| Compound | System | Method | Remark | Result |
|---|---|---|---|---|
| cubic diamond (carbon) | complex formed by interstitial C and H in an interstitial position, total magnetic moment 1 μB for q = 0 and 0 μB for q = -1 | DFT-r2SCAN | such values missed their lab check | emission FWHM at 0 K for electron capture in charge state 0 0.17 eV; full width at half maximum of the emission band at 0 K for hole capture at charge -1 0.18 eV |
| CH3CH2I* → C2H5* + I* on Ir(111) precovered with 11.6 F/nm² | supercell area of 1.03 nm² | optB88-vdW//rev-vdW-DF2 | not checked against measurements | reaction energy at infinite separation of the adsorbed species -1.11 eV |
| clean (0001) face of Al2O3 in the alpha phase | surface Al atom (bonded to 3 O, and to I of the adsorbate; 0.4 Å above the adsorbate-free surface's top heavy atom; one of 3 alike) beside intact adsorbed TiI4, coverage = 0.73/nm2 | r²SCAN+rVV10 | partly dissociated, with a bond stretched by over 18%; at best metastable, as a reacted form is lower | shortest Al–O bond length 1.70 Å; longest Al-O bond distance 1.83 Å; substrate–adsorbate bond distance d(Al–I) 2.61 Å |
| amorphous phase of In-Ga-Zn-O with 1:3:2 cation stoichiometry | O atom (bonded to 3 Ga; 3.07 Å from the defect) at an O vacancy (charge 0; the missing O was bonded to 3 Ga; nearest metals Ga at 1.6 Å, Ga at 2.5 Å, Zn at 2.6 Å, Ga at 2.6 Å and Ga at 3.3 Å) | HSE06 on r²SCAN geometries | such values missed their lab check; a learned potential made the glass | ¹⁷O quadrupolar coupling constant C_Q 5.75 MHz |
| O vacancy with 2 neighboring O replaced by 2 N, near the a-HfO2/a-In3GaZn2O8 interface | within non-crystalline HfO2, 0.1 Å from interface no. 1 | DFT-HSE06 | one site in one model; the glass itself may hold the carrier; involves a charge at which two N have bonded as N2 or its anion; the defect moves or rebonds away from this site; this method missed its lab check | (+6/+5) charge transition level above the VBM of amorphous In3GaZn2O8 1.47 eV; (+5/+3) charge transition level above the VBM of amorphous In3GaZn2O8 1.51 eV |
| Ru(10-10) with a terrace Br coverage of 1.1 nm⁻² | etch step *Ru + *Br → RuBr(g) (the Ru is an adatom, and takes Br from the terrace), 0.92 nm² supercell | r²SCAN+rVV10 | another form of the site takes a further ligand with no barrier; its electronic state is in doubt; r2SCAN+rVV10's magnetism here may be an artefact | ZPE correction to Ea -0.01 eV |
| hydroxyl-terminated bixbyite In2O3(111) with 3.4 bridging OH groups per square nanometer | Cl atom (bonded to In of the surface; accepting an H bond from O) of reacted HCl (split into Cl (on In) and H (on O)), coverage = 0.56/nm2 | r²SCAN ΔSCF on r²SCAN+rVV10 geometries | its lab check passed, but had no case like this; other products may be lower | Cl 2p3/2 core-level binding energy (CLBE, from the surface's pre-adsorption vacuum level, aligned to one measured peak) 202.86 eV |
| silicon | complex formed by Pt at a substitutional site and Te at a substitutional site, total magnetic moment 1 μB for q = +1 and 0 μB for q = 0 | DD-r²SCAN | the spin is unsure; such values missed their lab check | lattice relaxation energy in charge state +1, starting from the relaxed structure of charge state 0 0.17 eV; mean number of phonons emitted (Huang–Rhys factor) on relaxing in charge state +1 from the charge 0 geometry 12; energy of the effective phonon mode at charge +1, 1D configuration coordinate for the +1/0 transition 14 meV; lattice relaxation energy in charge state 0, starting from the relaxed structure of charge state +1 0.15 eV; mean number of phonons emitted (Huang–Rhys factor) on relaxing in charge state 0 from the charge +1 geometry 12; energy of the effective phonon mode at charge 0, 1D configuration coordinate for the +1/0 transition 13 meV |
| pristine cobalt (0001) substrate | Si atom (in Cl3Si; bonded to 3 Cl, and to 3 Co of the surface) of the adsorbed product of the step SiCl4 → SiCl3* + Cl*, coverage = 1.19/nm2 | RPBE ΔSCF on r²SCAN+rVV10 geometries | not checked against measurements; the product may have lower forms | XPS chemical shift of Si 2p3/2 vs. Si bonded to 4 Cl in SiCl4(g) (adsorbate-free surface work function added) -3.86 eV |
| hydroxyl-covered hexagonal La2O3(0001) bearing 10.0 OH groups per square nanometer | F atom (in F5W; bonded to W, and to La of the surface) of the adsorbed product of the step O-H* + WF6 → O-WF5* + HF, coverage = 0.83/nm2 | PBEsol ΔSCF on r²SCAN+rVV10 geometries | not checked against measurements; one of several forms of this termination; the surface is metastable, as it has a lower form; the product may have lower forms; a little less sure, as it converged slowly | F 1s core-level shift (CLS) from the line of F bound to W in gas-phase WF6 -5.68 eV |
| anatase (titanium dioxide) | Cr dopant on a Ti site, charge +2, spin 1, about Cs symmetry, nucleus: Cr with 6 O at 1.62 to 2.06 Å, part of the defect and with the most spin | r²SCAN on HSE06 geometries | transition-metal guests' couplings missed their lab check; a lower, rearranged state exists; the ground state is unsure; the orbital term is left out, and may be large; in a test radical the isotropic part was over 25% off the all-electron value | chromium-53 anisotropic hyperfine coupling T (A∥ = a_iso + 2T) 13.0 MHz |
| HCOOH* → HCOO* + H* on acac-precovered Rh(211) (1.7 acac/nm²) | 1.78 nm² cell, acac: acetylacetonate | r²SCAN+rVV10//rev-vdW-DF2 | the same calculation in rev-vdW-DF2 missed its lab check on clean surfaces' barriers; the slab's lower magnetic state isn't used | ETS − EIS, with the adsorbed reactant as initial state 0.31 eV; reverse reaction barrier with respect to separately adsorbed products 1.32 eV |